Simulation summary

DFT (r2SCAN) gives Ni at an interstitial site in Mo₈Ga₄₁ [No. 148] a binding energy of one added Ni atom of 1.00 eV, a volume that one added Ni atom takes up of 8.8 Å³ and a change of the cell's net moment with one Ni atom added of 0.00 μB. r²SCAN+rVV10 gives Ba2Cd [I4/mmm] a density of 4.66 g/cm³, an energy above competing phases of -10 meV/atom, a cohesive energy of 2.18 eV/atom and a states at Fermi level of 1.04 per eV per atom. r²SCAN+U predicts that a (001) slab of inverse spinel NiGa₂O₄ [No. 74] has an ionization potential of 8.09 eV. DFT (r2SCAN) gives CaNi₃Al₂ [No. 65] a volume of 14.9 Å³/atom. HSEsol gives Ag₁₆CdIn₁₄TeSe₁₆S₁₆ [No. 5] (spin-unpolarized) a computed band gap of 1.29 eV. r²SCAN+rVV10 predicts that kesterite Ag₂CdSnSe₄ has a formation energy of -0.39 eV/atom. In experiments on Ag2CdSnSe4 (orthorhombic, Cmc21), the formation enthalpy is -300.8 kJ/mol (298 K, EMF). r²SCAN+rVV10 predicts that UMoO₆ [No. 14] has a magnetic moment of 0.00 μB/atom. DFT (PBEsol) predicts that a (110) slab of Sc₃SnB [No. 221] has a work function of 2.58 eV. DFT (r2SCAN) gives a (112) slab of Y₂Ir₂Ga [No. 71] a surface energy of 1.31 J/m2. r²SCAN+rVV10 predicts that a neutral Ag vacancy in Ag2GeTeS2 [Cmc21] (Ag-rich) has a formation energy of 0.64 eV. r²SCAN+rVV10 predicts that AuNb₂Se₆ [No. 12] has a shear modulus of 20 GPa and a Young's modulus of 51 GPa. DFT (r2SCAN) gives Cu₂GaAlO₄ [No. 164] a density of 5.74 g/cm³, an energy above competing phases of 11 meV/atom and a cohesive energy of 5.07 eV/atom.